Within PBEsol on HSE06 geometries, an O vacancy (charge 0; 0.4 Å into the amorphous HfO2 from the interface; nearest its centre are Zn at 1.7 Å, In at 1.9 Å and Hf at 2.3 Å) in a stack of all-amorphous HfO<sub>2</sub>-on-In<sub>3</sub>GaZn<sub>2</sub>O<sub>8</sub> stack (remark: atoms' shifts narrowly missed their lab check; one small model of the interface) is found to have an initial-state O 1s binding-energy shift caused by the defect (one atom 2.6 Å from the defect's centre) of 0.00 eV, an initial-state O 1s binding-energy shift caused by the defect (one atom 2.8 Å from the defect's centre) of 0.02 eV, an initial-state O 1s binding-energy shift caused by the defect (one atom 2.9 Å from the defect's centre, the lower in value of 2 sorts there) of -0.14 eV, an initial-state O 1s binding-energy shift caused by the defect (one atom 2.9 Å from the defect's centre, the higher in value of 2 sorts there) of -0.06 eV, an initial-state O 1s binding-energy shift caused by the defect (one atom 3.2 Å from the defect's centre) of -0.27 eV and an initial-state O 1s binding-energy shift caused by the defect (one atom 3.4 Å from the defect's centre) of -0.24 eV.
Within PBEsol on HSE06 geometries, a Si dangling bond (backed by two Si and one O) with added SH (charge 0; at the Si/SiO2 interface at the channel's upper face; nearest its centre are S at 0.8 Å, H at 1.2 Å and Si at 1.5 Å) in a stack of HfO2/SiO2 on Si(001) (remark: atoms' shifts narrowly missed their lab check; one small model of the interface) is found to have an initial-state O 1s binding-energy shift caused by the defect (one atom 3.8 Å from the defect's centre) of -0.03 eV, an initial-state O 1s binding-energy shift caused by the defect (one atom 3.9 Å from the defect's centre) of 0.08 eV, an initial-state O 1s binding-energy shift caused by the defect (one atom 4.1 Å from the defect's centre) of 0.05 eV, an initial-state Si 2p binding-energy shift caused by the defect (one atom 4.3 Å from the defect's centre) of -0.03 eV, an initial-state Si 2p binding-energy shift caused by the defect (one atom 4.4 Å from the defect's centre) of 0.08 eV and an initial-state Si 2p binding-energy shift caused by the defect (one atom 4.5 Å from the defect's centre) of 0.03 eV.
Within PBEsol on HSE06 geometries, N on O's site with added H (charge +6; 0.2 Å into the amorphous InGaZnO4 from the interface; nearest its centre are O at 1.4 Å, O at 1.9 Å and N at 1.9 Å) in a stack of model 2 of an amorphous SiO<sub>2</sub> film on amorphous InGaZnO<sub>4</sub> (remark: atoms' shifts narrowly missed their lab check; one small model of the interface; includes a wider rearrangement of the stack; an unsure alignment) is found to have an initial-state O 1s binding-energy shift caused by the defect (one atom 2.8 Å from the defect's centre) of 1.36 eV, an initial-state O 1s binding-energy shift caused by the defect (one atom 3.1 Å from the defect's centre, the lower in value of 2 sorts there) of 1.12 eV, an initial-state O 1s binding-energy shift caused by the defect (mean over 2 atoms 3.1 Å from the defect's centre, the higher in value of 2 sorts there) of 2.49 eV, an initial-state Zn 2p binding-energy shift caused by the defect (one atom 3.3 Å from the defect's centre) of 0.99 eV, an initial-state In 3d binding-energy shift caused by the defect (one atom 3.4 Å from the defect's centre) of 1.47 eV and an initial-state Ga 2p binding-energy shift caused by the defect (one atom 3.4 Å from the defect's centre) of 1.35 eV.
Within PBEsol on HSE06 geometries, an O vacancy (charge 0; 1.4 Å into the amorphous InGaZn4O7 from the interface; nearest its centre are Zn at 1.7 Å, Zn at 1.8 Å and In at 2.2 Å) in a stack of amorphous Al2O3 on amorphous InGaZn4O7 (remark: atoms' shifts narrowly missed their lab check; one small model of the interface) is found to have an initial-state O 1s binding-energy shift caused by the defect (one atom 3.4 Å from the defect's centre, the 3rd highest in value of 3 sorts there) of -0.22 eV, an initial-state O 1s binding-energy shift caused by the defect (one atom 3.4 Å from the defect's centre, the 2nd highest in value of 3 sorts there) of -0.11 eV, an initial-state O 1s binding-energy shift caused by the defect (one atom 3.4 Å from the defect's centre, the highest in value of 3 sorts there) of 0.09 eV, an initial-state Zn 2p binding-energy shift caused by the defect (one atom 3.5 Å from the defect's centre) of 0.04 eV and an initial-state O 1s binding-energy shift caused by the defect (one atom 3.5 Å from the defect's centre) of 0.19 eV.
An N vacancy with added F (charge 0; 0.4 Å into the GaN from the interface at the Ga face (0001) of GaN; nearest its centre are F at 0.0 Å, Ga at 1.9 Å and Ga at 2.0 Å) in a stack of Al<sub>2</sub>O<sub>3</sub> layer on the (0001) surface of GaN was studied in PBEsol on HSE06 geometries (remark: atoms' shifts narrowly missed their lab check; one small model of the interface; the glass has partly ordered), where its initial-state O 1s binding-energy shift caused by the defect (one atom 2.8 Å from the defect's centre) equals -0.14 eV, its initial-state N 1s binding-energy shift caused by the defect (one atom 2.9 Å from the defect's centre) equals 0.18 eV, its initial-state N 1s binding-energy shift caused by the defect (one atom 3.0 Å from the defect's centre) equals 0.19 eV, its initial-state Ga 2p binding-energy shift caused by the defect (one atom 3.1 Å from the defect's centre) equals -0.03 eV, its initial-state Ga 2p binding-energy shift caused by the defect (one atom 3.2 Å from the defect's centre) equals 0.13 eV and its initial-state O 1s binding-energy shift caused by the defect (one atom 3.3 Å from the defect's centre) equals 0.09 eV.
Interstitial H (charge +1; 1.3 Å into the amorphous HfO2 from the interface; nearest its centre are H at 0.0 Å, O at 1.0 Å and O at 2.4 Å) in a stack of all-amorphous HfO<sub>2</sub>-on-SiO<sub>2</sub> stack was studied in PBEsol on HSE06 geometries (remark: atoms' shifts narrowly missed their lab check; one small model of the interface; includes a wider rearrangement of the stack), where its initial-state O 1s binding-energy shift caused by the defect (mean over 2 atoms 3.1 Å from the defect's centre, the higher in value of 2 sorts there) equals 0.31 eV, its initial-state Si 2p binding-energy shift caused by the defect (one atom 3.1 Å from the defect's centre) equals 0.34 eV, its initial-state O 1s binding-energy shift caused by the defect (one atom 3.2 Å from the defect's centre) equals 0.30 eV, its initial-state Si 2p binding-energy shift caused by the defect (one atom 3.3 Å from the defect's centre) equals 0.32 eV, its initial-state Hf 4f binding-energy shift caused by the defect (one atom 3.3 Å from the defect's centre) equals 0.08 eV and its initial-state O 1s binding-energy shift caused by the defect (mean over 2 atoms 3.3 Å from the defect's centre) equals 0.21 eV.
Within PBEsol on HSE06 geometries, a Si dangling bond (backed by three O) with added CH3 (charge 0; 2.8 Å into the amorphous SiO2 from the interface; nearest its centre are C at 0.1 Å, H at 1.1 Å and H at 1.1 Å) in a stack of Si(001) with an overlayer of SiO<sub>2</sub> (remark: atoms' shifts narrowly missed their lab check; one small model of the interface) is found to have an initial-state O 1s binding-energy shift caused by the defect (one atom 3.8 Å from the defect's centre) of 0.02 eV, an initial-state Si 2p binding-energy shift caused by the defect (one atom 3.8 Å from the defect's centre) of 0.01 eV, an initial-state O 1s binding-energy shift caused by the defect (mean over 2 atoms 4.1 Å from the defect's centre) of 0.00 eV, an initial-state Si 2p binding-energy shift caused by the defect (one atom 4.1 Å from the defect's centre) of -0.04 eV, an initial-state Si 2p binding-energy shift caused by the defect (one atom 4.2 Å from the defect's centre) of -0.08 eV and an initial-state Si 2p binding-energy shift caused by the defect (one atom 4.3 Å from the defect's centre, the lower in value of 2 sorts there) of -0.09 eV.
Within PBEsol on HSE06 geometries, a Si dangling bond (backed by two Ge and one O) with added S (charge -1; 0.9 Å into the amorphous SiO2 from the Si0.75Ge0.25/SiO2 interface at the channel's lower face; nearest its centre are S at 1.0 Å, Si at 1.0 Å and O at 2.2 Å) in a stack of HfO2/SiO2 on Si0.75Ge0.25(001) strained to Si (remark: atoms' shifts narrowly missed their lab check; one small model of the interface; the alloy is an ordered stand-in) is found to have an initial-state O 1s binding-energy shift caused by the defect (one atom 4.6 Å from the defect's centre) of -0.31 eV, an initial-state Si 2p binding-energy shift caused by the defect (one atom 4.8 Å from the defect's centre) of -0.17 eV and an initial-state Si 2p binding-energy shift caused by the defect (one atom 4.9 Å from the defect's centre) of -0.19 eV.
Within PBEsol on HSE06+D3(BJ) geometries, interstitial H (charge +1; 6.7 Å into the amorphous HfO2 from the interface; nearest its centre are H at 0.0 Å, O at 1.0 Å and O at 1.7 Å) in a stack of amorphous HfO2 on monolayer WSe2 (remark: atoms' shifts narrowly missed their lab check; one small model of the interface; includes a wider rearrangement of the stack) is found to have an initial-state O 1s binding-energy shift caused by the defect (one atom 2.9 Å from the defect's centre, the lower in value of 2 sorts there) of -0.08 eV, an initial-state O 1s binding-energy shift caused by the defect (one atom 2.9 Å from the defect's centre, the higher in value of 2 sorts there) of 0.37 eV, an initial-state O 1s binding-energy shift caused by the defect (one atom 3.0 Å from the defect's centre) of 0.24 eV, an initial-state Hf 4f binding-energy shift caused by the defect (one atom 3.0 Å from the defect's centre) of 0.19 eV, an initial-state O 1s binding-energy shift caused by the defect (one atom 3.1 Å from the defect's centre, the lower in value of 2 sorts there) of 0.08 eV and an initial-state O 1s binding-energy shift caused by the defect (one atom 3.1 Å from the defect's centre, the higher in value of 2 sorts there) of 0.25 eV.
An O vacancy (charge 0; 5.5 Å into the amorphous ZrO2 from the interface; nearest its centre are Zr at 2.1 Å, Zr at 2.1 Å and Zr at 2.1 Å) in a stack of all-amorphous ZrO<sub>2</sub>-on-Al<sub>2</sub>O<sub>3</sub> stack was studied in PBEsol on HSE06 geometries (remark: atoms' shifts narrowly missed their lab check; one small model of the interface), where its initial-state O 1s binding-energy shift caused by the defect (one atom 3.0 Å from the defect's centre) equals 0.00 eV, its initial-state O 1s binding-energy shift caused by the defect (mean over 2 atoms 3.4 Å from the defect's centre, the lower in value of 2 sorts there) equals -0.07 eV, its initial-state O 1s binding-energy shift caused by the defect (one atom 3.4 Å from the defect's centre, the higher in value of 2 sorts there) equals 0.05 eV, its initial-state O 1s binding-energy shift caused by the defect (one atom 3.6 Å from the defect's centre) equals -0.03 eV, its initial-state Zr 3d binding-energy shift caused by the defect (one atom 3.6 Å from the defect's centre) equals -0.10 eV and its initial-state Zr 3d binding-energy shift caused by the defect (one atom 3.7 Å from the defect's centre) equals -0.08 eV.
Within PBEsol on HSE06 geometries, a Ga dangling bond (backed by two As and one O) (charge -1; 0.1 Å into the GaAs from the interface; nearest its centre are Ga at 0.0 Å, O at 2.1 Å and As at 2.6 Å) in a stack of Al<sub>2</sub>O<sub>3</sub>/Ga-terminated GaAs(001) (remark: atoms' shifts narrowly missed their lab check; one small model of the interface) is found to have an initial-state O 1s binding-energy shift caused by the defect (one atom 3.3 Å from the defect's centre) of -0.19 eV, an initial-state O 1s binding-energy shift caused by the defect (one atom 3.5 Å from the defect's centre) of -0.19 eV, an initial-state O 1s binding-energy shift caused by the defect (mean over 2 atoms 3.6 Å from the defect's centre) of -0.21 eV, an initial-state Al 2p binding-energy shift caused by the defect (one atom 3.6 Å from the defect's centre) of -0.22 eV, an initial-state Ga 2p binding-energy shift caused by the defect (one atom 3.7 Å from the defect's centre) of -0.36 eV and an initial-state O 1s binding-energy shift caused by the defect (one atom 3.8 Å from the defect's centre) of -0.15 eV.
An O vacancy (charge 0; 3.3 Å into the amorphous Al2O3 from the interface; nearest its centre are Al at 1.8 Å, Al at 1.8 Å and Al at 1.9 Å) in a stack of all-amorphous Al<sub>2</sub>O<sub>3</sub>-on-In<sub>3</sub>GaZn<sub>2</sub>O<sub>8</sub> stack was studied in PBEsol on HSE06 geometries (remark: atoms' shifts narrowly missed their lab check; one small model of the interface), where its initial-state O 1s binding-energy shift caused by the defect (one atom 3.3 Å from the defect's centre) equals 0.06 eV and its initial-state O 1s binding-energy shift caused by the defect (one atom 3.7 Å from the defect's centre) equals 0.11 eV.
N on O's site (1.0 Å outside the electrode's outer plane; nearest its centre are N at 0.0 Å, Al at 1.9 Å and Mo at 2.0 Å) in a stack of Mo(110)/a-Al<sub>2</sub>O<sub>3</sub>/Mo(110) MIM structure with 6.2 added oxygen atoms per nm² was studied in PBEsol on r²SCAN geometries (remark: atoms' shifts narrowly missed their lab check; one small model of the interface; the stack has a lower, rebuilt form; includes a wider rearrangement of the stack; atoms move off their sites), where its initial-state O 1s binding-energy shift caused by the defect (one atom 3.5 Å from the defect's centre, the higher in value of 2 sorts there) equals 0.06 eV, its initial-state Mo 3d binding-energy shift caused by the defect (one atom 3.7 Å from the defect's centre, the lower in value of 2 sorts there) equals 0.08 eV, its initial-state Mo 3d binding-energy shift caused by the defect (one atom 3.7 Å from the defect's centre, the higher in value of 2 sorts there) equals 0.30 eV and its initial-state Al 2p binding-energy shift caused by the defect (one atom 3.8 Å from the defect's centre) equals -0.09 eV.
Within PBEsol on r²SCAN geometries, interstitial H (2.4 Å into the amorphous Ta2O5 from the electrode's outer plane; nearest its centre are H at 0.0 Å, O at 1.0 Å and O at 2.3 Å) in a stack of TiN(001)/a-Ta<sub>2</sub>O<sub>5</sub>/TiN(001) MIM structure with 5.2 added oxygen atoms per nm² (remark: atoms' shifts narrowly missed their lab check; one small model of the interface) is found to have an initial-state O 1s binding-energy shift caused by the defect (one atom 1.0 Å from the defect's centre) of 0.58 eV, an initial-state O 1s binding-energy shift caused by the defect (one atom 2.3 Å from the defect's centre) of 0.05 eV, an initial-state O 1s binding-energy shift caused by the defect (one atom 2.5 Å from the defect's centre) of 0.07 eV, an initial-state Ti 2p binding-energy shift caused by the defect (one atom 2.6 Å from the defect's centre) of 0.05 eV, an initial-state Ta 4f binding-energy shift caused by the defect (one atom 2.6 Å from the defect's centre) of 0.09 eV and an initial-state N 1s binding-energy shift caused by the defect (one atom 2.9 Å from the defect's centre) of 0.08 eV.
Within PBEsol on HSE06 geometries, a Ge dangling bond (backed by two Si and one Ge) (charge 0; spin moment 1 μB; 0.9 Å into the Si0.25Ge0.75 from the interface; nearest its centre are Ge at 0.0 Å, Si at 2.4 Å and Si at 2.4 Å) in a stack of SiO<sub>2</sub>/Si<sub>0.25</sub>Ge<sub>0.75</sub>(001) stack (unstrained substrate) (remark: atoms' shifts narrowly missed their lab check; one small model of the interface; the alloy is an ordered stand-in) is found to have an initial-state O 1s binding-energy shift caused by the defect (one atom 3.7 Å from the defect's centre) of -0.01 eV, an initial-state Si 2p binding-energy shift caused by the defect (one atom 3.8 Å from the defect's centre) of 0.00 eV, an initial-state Ge 2p binding-energy shift caused by the defect (mean over 2 atoms 3.9 Å from the defect's centre) of -0.01 eV, an initial-state Si 2p binding-energy shift caused by the defect (one atom 3.9 Å from the defect's centre) of 0.00 eV, an initial-state Ge 2p binding-energy shift caused by the defect (one atom 4.0 Å from the defect's centre) of 0.00 eV and an initial-state Ge 2p binding-energy shift caused by the defect (one atom 4.1 Å from the defect's centre) of 0.01 eV.
Within PBEsol on r²SCAN geometries, interstitial O (1.4 Å outside the electrode's outer plane; nearest its centre are O at 0.0 Å, W at 2.1 Å and W at 2.2 Å) in a stack of W(110)/a-HfO<sub>2</sub>/W(110) MIM structure with 6.2 added oxygen atoms per nm² (remark: atoms' shifts narrowly missed their lab check; one small model of the interface; the stack has a lower, rebuilt form) is found to have an initial-state O 1s binding-energy shift caused by the defect (one atom 2.7 Å from the defect's centre) of 0.02 eV, an initial-state O 1s binding-energy shift caused by the defect (mean over 2 atoms 3.1 Å from the defect's centre) of 0.04 eV, an initial-state W 4f binding-energy shift caused by the defect (one atom 3.2 Å from the defect's centre) of -0.05 eV, an initial-state O 1s binding-energy shift caused by the defect (one atom 3.3 Å from the defect's centre) of 0.05 eV, an initial-state Hf 4f binding-energy shift caused by the defect (one atom 3.5 Å from the defect's centre) of 0.01 eV and an initial-state W 4f binding-energy shift caused by the defect (one atom 3.6 Å from the defect's centre) of 0.05 eV.
Within PBEsol on r²SCAN geometries, an O vacancy (3.8 Å into the amorphous SiO2 from the electrode's outer plane; nearest its centre are Si at 1.2 Å, Si at 1.4 Å and O at 2.1 Å) in a stack of Ru(0001)/a-SiO<sub>2</sub>/Ru(0001) MIM structure with 1.1 added oxygen atoms per nm² (remark: atoms' shifts narrowly missed their lab check; one small model of the interface) is found to have an initial-state O 1s binding-energy shift caused by the defect (mean over 2 atoms 2.6 Å from the defect's centre) of -0.07 eV, an initial-state Si 2p binding-energy shift caused by the defect (one atom 3.5 Å from the defect's centre) of -0.10 eV, an initial-state O 1s binding-energy shift caused by the defect (one atom 3.5 Å from the defect's centre) of -0.10 eV, an initial-state Si 2p binding-energy shift caused by the defect (one atom 3.6 Å from the defect's centre) of -0.08 eV, an initial-state Ru 3d binding-energy shift caused by the defect (one atom 3.8 Å from the defect's centre) of 0.14 eV and an initial-state O 1s binding-energy shift caused by the defect (one atom 3.9 Å from the defect's centre, the lower in value of 2 sorts there) of -0.10 eV.
A Si dangling bond (backed by three O) with added OH (charge 0; 4.5 Å into the amorphous SiO2 from the interface; nearest its centre are O at 0.5 Å, H at 1.0 Å and Si at 1.3 Å) in a stack of SiO2 on Si0.75Ge0.25(110) strained to Si was studied in PBEsol on HSE06 geometries (remark: atoms' shifts narrowly missed their lab check; one small model of the interface), where its initial-state O 1s binding-energy shift caused by the defect (one atom 3.7 Å from the defect's centre) equals -0.04 eV, its initial-state Si 2p binding-energy shift caused by the defect (one atom 3.8 Å from the defect's centre) equals -0.08 eV, its initial-state Si 2p binding-energy shift caused by the defect (one atom 3.9 Å from the defect's centre) equals 0.17 eV, its initial-state O 1s binding-energy shift caused by the defect (one atom 3.9 Å from the defect's centre) equals 0.09 eV, its initial-state Si 2p binding-energy shift caused by the defect (one atom 4.0 Å from the defect's centre) equals -0.06 eV and its initial-state O 1s binding-energy shift caused by the defect (one atom 4.0 Å from the defect's centre) equals -0.08 eV.